Q: What does r2SCAN give for orthorhombic barium lutetium oxide BaLu2O4 (Pnma, #62)?
A: The mass per unit volume is 8.82 g/cc, the energy above the lowest-energy combination of other phases is -1 meV atom⁻¹ and the cohesive energy (E_coh) is 6.73 eV/atom.

Q: What does r2SCAN give for cubic Hf-Re-Rh compound Hf2ReRh (111) (Fm-3m, #225)?
A: The surface energy is 2.7 J/m^2.

Task: estimate the HSE06 result for tetragonal Cu2BeSiSe4 (I-4, #82).
Answer: calculated energy gap 2.4 eV

Task: estimate the r2SCAN result for trigonal cesium scandium telluride CsSc6Te8 (P-3, #147).
Answer: surface energy of the most stable facet and termination 0.37 J/m^2 and electron work function for the energetically most favorable surface orientation and termination 3.38 eV

Task: estimate the the study of a defect (r2SCAN, along one configuration coordinate) result for Ni_{Cu} in monoclinic CuMgBeAlS4 (Pc, #7).
Answer: defect Huang-Rhys factor S 20.2 and acceptor-related photoluminescence bandwidth (room temperature) 0.44 eV

Q: What does r2SCAN+rVV10 give for rhombohedral KSr4Au2Si2Cl3 (R-3m, #166)?
A: The net magnetization is 0.0 μ_B/atom.

Q: What does r2SCAN+rVV10 give for orthorhombic ordered In0.5GaAl0.5O3 (Pna2_1, #33)?
A: The atomic volume is 11 A^3/atom.

Q: What does r2SCAN give for rhombohedral vanadium iron silicide V3Fe3Si2 (R32, #155)?
A: The formation energy per atom is -0.3 eV/atom.

Task: estimate the r2SCAN result for tetragonal Nb-Au compound Nb5Au2 (I4/mmm, #139).
Answer: atomic volume 18 A^3/atom

Q: What does r2SCAN+rVV10 give for monoclinic CsSeS (P2_1/c, #14)?
A: The area-averaged γ of the equilibrium crystal shape (ECS) is 0.24 J/m^2, the percentage of total facet area from the dominant form in the equilibrium morphology is 26 %, the flatness of the crystal's equilibrium form is 1.21, the elongation of the Wulff polyhedron is 1.21, the Wadell sphericity of the Wulff polyhedron is 0.92 and the formation energy ΔE_f for a 5 nm crystallite is -0.763 eV/atom.

Q: What does r2SCAN give for rhombohedral MgGe(SO4)3 (R3c, #161)?
A: The bulk modulus B_0 is 77 GPa.

Q: What does PBEsol give for orthorhombic ruthenium monosilicide (011) (Pnma, #62)?
A: The surface energy is 2.2 J/m^2.

Task: estimate the HSE06, as a correction to r2SCAN+rVV10 result for orthorhombic LaPS (001) (Pnma, #62).
Answer: ionisation energy (IE) of the most stable crystal face calculated with HSE06 5.39 eV and EA (HSE06) 4.63 eV

Q: What does r2SCAN give for cubic magnesium copper germanide Mg2Cu3Ge (P4_132, #213)?
A: The net magnetization is 0.0 μ_B/atom.

Task: estimate the r2SCAN result for monoclinic TlV4Se4S4 (11-1) (Cm, #8).
Answer: surface energy 0.2 J/m^2

Q: What does r2SCAN give for the (010) surface of Ti19N21 (Cm)?
A: The work function Φ is 3.2 eV.